{"formula": "densified amorphous SiO2", "case": "one CO2 molecule", "xc": "r2SCAN+rVV10", "remark": "not checked against measurements; the glass is a bond-switching model; in some cells a lower path may be missing", "barrier to permeation (highest point of the easiest path through the glass, relative to the free gas, median over 5 cells) [eV]": 2.02, "barrier to permeation with zero-point energy (highest point of the easiest path through the glass, relative to the free gas, median over 5 cells) [eV]": 2.07, "barrier to diffusion (highest point of the easiest path through the glass, relative to the lowest site, median over 5 cells) [eV]": 2.13, "barrier to diffusion with zero-point energy (highest point of the easiest path through the glass, relative to the lowest site, median over 5 cells) [eV]": 2.15}